Rh thermal ALD on Rh(111) with RhF₆ as the precursor and (CH₃)₂NNH₂ as the co-reactant, doses: 10 Pa for 2 s then 100 Pa for 10 s, with 5 s purges by a mean-field microkinetic model on optB88-vdW//rev-vdW-DF2 (worse than guessing on published processes) (remark: this model missed its lab check; saturation is unsure, as dense layers rebuild the surface; no growth of Rh, with solid RhF3 favoured; that may be false, as this functional puts deposition too far uphill) -> net Rh growth per cycle (100 °C) 0.00 atoms/nm², net Rh growth per cycle (200 °C) 0.00 atoms/nm², net Rh growth per cycle (300 °C) 0.00 atoms/nm², net Rh growth per cycle (400 °C) 0.00 atoms/nm²